* NbW2Mo (space group Pmmm), -0.5% biaxial strain in the (001) plane: DFT-PBE (remark: doubtful) E_strain 1.042 meV per atom
* Ni3Ga (space group Pm-3m): CHGNet 0.3.0 (machine-learned potential) bulk modulus 176 GPa
* AlVGe2 (aluminum vanadium germanide) (space group #160): DFT (LDA) average DOS within approximately ±0.2 eV of the Fermi level 0.718 states/eV per atom, Fermi velocity averaged over the Fermi surface 4.404 10⁵ m/s
* MgHg2Te3 (magnesium mercury telluride) (space group #119), -2.4% uniaxial strain along [110], other dimensions held: DFT-PBEsol (remark: doubtful: the gap is so narrow that the bands may be crossed or inverted) calculated Eg 0.1 eV
* spinel sodium tungstate, -4.5% uniaxial strain along [111]: DFT (r2SCAN) (remark: doubtful) CBM effective mass 5.01 m_0
* elpasolite cesium sodium yttrium chloride, at 1 GPa: revPBE calculated minimum direct band gap 5.172 eV
* MgZnPI (space group #156), +1.6% biaxial strain in the (0001) plane: DFT-PBEsol E_strain 3.975 meV per atom, mean in-plane stress σ∥ (positive = tensile) 1.458 GPa
* cadmium zirconate (space group #161), -0.5% biaxial strain in the (10-10) plane: DFT (LDA) calculated Eg 2.5 eV
* Zr2CN (space group C2/m), -1.6% uniaxial strain along [010]: DFT (LDA) average DOS within approximately ±0.4 eV of the Fermi level 0.284 states/eV per atom, E_strain 4.156 meV per atom, σ_uniaxial (tensile > 0) -6.757 GPa
* NbMoPt2 (space group Pm), -2% biaxial strain in the (001) plane: MACE-MPA-0 (machine-learned potential) volume 16 Å³/atom
* SrFe2HfO6 (strontium iron hafnium oxide) (space group #146), +3% biaxial strain in the (0001) plane, other dimensions held: DFT (r2SCAN) (remark: doubtful) CBM effective mass 5.38 m_0
* Hf4Sn2SiGeO16 (space group P-4m2): PET-OMAD-S (machine-learned potential) volume 12 Å³/atom